## Ga₂CO (112̄0) (P3m1, #156), 6.7 Å thick film
PBE results
mean distance to the nearest neighbour: 1.934 Å
distance between the film's outermost nuclei: 5.394 Å
shortest distance between two atoms: 1.903 Å

## CoNiGeSi (110) (Pmm2, #25), 4.4 Å thick film
r2SCAN results
mean distance to the nearest neighbour: 2.329 Å
shortest distance between two atoms: 2.298 Å

## AuAgSn2, (10-10) film, about 7 Å thick, with Si for the outermost Sn
LDA results
mean distance to the nearest neighbour: 2.596 Å
height between the outermost atoms: 4.596 Å
distance from a replaced site to the nearest atom of the rest of the film: 2.486 Å

## WMoSe2Te2 (Pmn21), sheet, 2 layers
r2SCAN+D3(BJ) results
mean distance to the nearest neighbour: 2.614 Å
height between the outermost atoms: 10.73 Å
mean spacing of the layers: 6.809 Å

## ordered Mg₀.₅Zn₀.₅O (010) (Cm, #8), 8.2 Å thick film
PBEsol results
mean distance to the nearest neighbour: 1.921 Å
distance between the film's outermost nuclei: 6.554 Å
shortest distance between two atoms: 1.853 Å

## L10 NiAu (110), 4.2 Å thick film
PBE results
mean distance to the nearest neighbour: 2.601 Å
distance between the film's outermost nuclei: 2.359 Å
shortest distance between two atoms: 2.601 Å

## Cu₂ZrWO₆ (112̄0) (R3̄, #148), 7.8 Å thick film
PBEsol results
mean distance to the nearest neighbour: 1.867 Å
distance between the film's outermost nuclei: 7.901 Å
shortest distance between two atoms: 1.793 Å

## ordered In₀.₂Al₀.₈Sb (112̄0) (R3m, #160), 8.8 Å thick film
PBEsol results
mean distance to the nearest neighbour: 2.677 Å
distance between the film's outermost nuclei: 7.703 Å
shortest distance between two atoms: 2.650 Å

## ordered W₀.₅Mo₀.₅Se₀.₅Te₁.₅ (Pm, #6), two-dimensional crystal, 1L
rev-vdW-DF2 results
mean distance to the nearest neighbour: 2.638 Å
height between the outermost atoms: 3.709 Å
lattice constant a: 3.471 Å
lattice constant b: 6.010 Å

## Pb4S3Se (R-3m), (11-20) surface, 8.4 Å film
PBEsol results
mean distance to the nearest neighbour: 2.740 Å
distance between the film's outermost nuclei: 6.322 Å
shortest distance between two atoms: 2.717 Å

## MgCuSe₂ (100) (Pmn2₁, #31), 8.0 Å thick film
PBEsol results
mean distance to the nearest neighbour: 2.377 Å
distance between the film's outermost nuclei: 6.723 Å
shortest distance between two atoms: 2.285 Å

## ordered CdSe₀.₅Te₀.₅ (112̄0) (R3m, #160), 6.7 Å thick film
PBEsol results
mean distance to the nearest neighbour: 2.642 Å
distance between the film's outermost nuclei: 5.021 Å
shortest distance between two atoms: 2.575 Å

## Cu₂Al₅ (010) (P1̄, #2), 11.3 Å thick film
LDA results
mean distance to the nearest neighbour: 2.544 Å
distance between the film's outermost nuclei: 10.55 Å
shortest distance between two atoms: 2.516 Å

## TiNiSi₂, (001) slab, thickness ≈ 10 Å, indices referred to the ordered cell, Ta substituted for the outermost Ti
PBEsol results
mean distance to the nearest neighbour: 2.351 Å
height between the outermost atoms: 7.678 Å
distance from a replaced site to the nearest atom of the rest of the film: 2.521 Å

## BaZnF4 (Cmc21), (010) surface, 14.6 Å film
r2SCAN results
mean distance to the nearest neighbour: 2.099 Å
distance between the film's outermost nuclei: 12.81 Å
shortest distance between two atoms: 1.938 Å

## Sn3SeTe2 (P-3m1), (10-10) surface, 7.6 Å film
PBEsol results
mean distance to the nearest neighbour: 2.878 Å
distance between the film's outermost nuclei: 7.120 Å
shortest distance between two atoms: 2.779 Å

## MoC (P63/mmc), (10-10) surface, 7.5 Å film
PBEsol results
mean distance to the nearest neighbour: 2.119 Å
distance between the film's outermost nuclei: 6.124 Å
shortest distance between two atoms: 2.072 Å

## Co (001) (Fm3̄m, #225), 20.8 Å thick film
PBEsol results
mean distance to the nearest neighbour: 2.429 Å
distance between the film's outermost nuclei: 18.95 Å
shortest distance between two atoms: 2.401 Å

## Ta2AsP (Imm2), (010) surface, 5.1 Å film
PBE results
mean distance to the nearest neighbour: 2.506 Å
distance between the film's outermost nuclei: 3.683 Å
shortest distance between two atoms: 2.446 Å

## FeCo₂ (001) (Cmcm, #63), 8.1 Å thick film
PBEsol results
mean distance to the nearest neighbour: 2.404 Å
distance between the film's outermost nuclei: 6.309 Å
shortest distance between two atoms: 2.390 Å

## Zr2TeSe3, sheet
PBEsol results
mean distance to the nearest neighbour: 2.709 Å
height between the outermost atoms: 3.779 Å
lattice constant a: 7.527 Å
mean distance from Te to its 3 nearest neighbours: 2.879 Å
mean distance from Se to its 3 nearest neighbours: 2.675 Å

## Pb₂SnSe₃ (112̄0) (P3̄m1, #164), 4.3 Å thick film
PBEsol results
mean distance to the nearest neighbour: 2.773 Å
distance between the film's outermost nuclei: 2.055 Å
shortest distance between two atoms: 2.724 Å

## TaW (Cmmm), (010) surface, 6.9 Å film
PBE results
mean distance to the nearest neighbour: 2.758 Å
distance between the film's outermost nuclei: 4.672 Å
shortest distance between two atoms: 2.722 Å

## MnP-type NiSi (001) (Pnma, #62), 8.5 Å thick film
PBE results
mean distance to the nearest neighbour: 2.284 Å
distance between the film's outermost nuclei: 7.205 Å
shortest distance between two atoms: 2.264 Å

## WGeSi, (100) film, about 8 Å thick, with Sn for the outermost Ge
PBE results
mean distance to the nearest neighbour: 2.612 Å
height between the outermost atoms: 7.488 Å
distance from a replaced site to the nearest atom of the rest of the film: 2.798 Å

## ZrSn2SeS5, sheet
r2SCAN results
mean distance to the nearest neighbour: 2.583 Å
height between the outermost atoms: 3.116 Å
lattice constant a: 3.700 Å
lattice constant b: 19.34 Å
mean distance from S to its 3 nearest neighbours: 2.584 Å
mean distance from Se to its 3 nearest neighbours: 2.691 Å

## Sb₂Te₃ (R3̄m, #166), two-dimensional crystal, 3 layers thick
PBE+D3(BJ) results
mean distance to the nearest neighbour: 3.031 Å
height between the outermost atoms: 27.37 Å
mean spacing of the layers: 9.998 Å

## Nb (Im-3m), (110) surface, 4.6 Å film
PBEsol results
mean distance to the nearest neighbour: 2.663 Å
distance between the film's outermost nuclei: 2.103 Å
shortest distance between two atoms: 2.663 Å

## ordered Cd₀.₈Hg₀.₂Te (100) (Imm2, #44), 9.4 Å thick film
PBE results
mean distance to the nearest neighbour: 2.819 Å
distance between the film's outermost nuclei: 7.561 Å
shortest distance between two atoms: 2.808 Å

## Cu₃In₂AlO₆ (100) (C2/m, #12), 10.1 Å thick film
PBEsol results
mean distance to the nearest neighbour: 1.882 Å
distance between the film's outermost nuclei: 8.540 Å
shortest distance between two atoms: 1.791 Å

## IrPtSi2 (P21/m), (010) surface, 7.2 Å film
PBE results
mean distance to the nearest neighbour: 2.358 Å
distance between the film's outermost nuclei: 5.424 Å
shortest distance between two atoms: 2.316 Å

## MoSi2-type Zr₂Pd (100), 8.3 Å thick film
PBEsol results
mean distance to the nearest neighbour: 2.792 Å
distance between the film's outermost nuclei: 6.446 Å
shortest distance between two atoms: 2.750 Å